Heusler TiFe₂Sn (Fm-3m, #225), (110) face, 4.2 Å film by PBE (remark: doubtful: it includes the strain energy of another functional's geometry) -> E_surf 1.72 J m-2
PdSeS (P2₁/c, #14), (001) face, 8.5 Å film by PBEsol -> E_surf 0.61 J m-2
face-centered cubic Pt, (111) face, 11.5 Å film by PBEsol (remark: doubtful: it includes the strain energy of another functional's geometry) -> E_surf 1.96 J m-2 [experiment: Pt (Fm-3m): mean surface energy 2.28 J/m² (polycrystal)]
SrMn₂P₂ (P-3m1, #164), (11-20) face, 3.8 Å film by MACE-MPA-0 (machine-learned potential) -> E_surf 1.03 J m-2